DFT results

Al6C3N2 (R-3m), Cd substituting for Al (next to 1 C and 3 N), 1 in 18 by PET-OMAD-S (machine-learned potential) → substitutional energy 3.14 eV
Zr₅C₃N₂ (C2/m), substitutional niobium on the zirconium site (site 3 of 3), 1-in-15 replacement by MACE-MPA-0 (machine-learned potential) → substitutional energy 1.03 eV
TbCu₄In (F-43m), substitutional palladium on the copper site, 1-in-16 replacement by r2SCAN (remark: doubtful: it includes the strain energy of another functional's geometry) → substitutional energy -0.68 eV
Pt₂Si (P31m), substitutional tantalum on the platinum site (11-fold site), 1-in-18 replacement by HSE06 (remark: doubtful: it includes the strain energy of another functional's geometry) → substitutional energy 0.81 eV
Sn₄PtS₁₀ (P-3m1), substitutional selenium on the sulfur site (site 3 of 5), 1-in-30 replacement by HSE06+D3(BJ) (remark: doubtful: it includes the strain energy of another functional's geometry) → substitutional energy 0.30 eV
Mg3Cd3Zn2Se8 (P-4), Sb substituting for Cd (site 2 of 2), 1 in 6 by HSE06 (remark: doubtful: it includes the strain energy of another functional's geometry) → substitutional energy 3.31 eV
K₈Na₃Tl₁₃ (R-3m), substitutional cesium on the potassium site (12-fold site), 1-in-8 replacement by HSE06 (remark: doubtful: it includes the strain energy of another functional's geometry) → substitutional energy 0.24 eV
Mo4S2Se3Te3 (P1), I substituting for Te (site 2 of 3), 1 in 6 by optB88-vdW (remark: doubtful: it includes the strain energy of another functional's geometry) → substitutional energy 0.69 eV
MgFeRh₄Al₂ (P4/mmm), substitutional zinc on the aluminum site (site 1 of 2), 1-in-8 replacement by MACE-MPA-0 (machine-learned potential) → substitutional energy 1.47 eV
In₃BN₄ (P-43m), substitutional germanium on the boron site, 1-in-8 replacement by PET-OMat-S+D3(BJ) (machine-learned potential) → substitutional energy -0.21 eV
Ca3Ni7Zn2 (C2/m), Cu substituting for Zn, 1 in 6 by SevenNet-0 (machine-learned potential) → substitutional energy 0.44 eV
Sc₂Ge (P4/nmm), substitutional bismuth on the germanium site, 1-in-8 replacement by optB88-vdW (remark: doubtful: it includes the strain energy of another functional's geometry) → substitutional energy 0.43 eV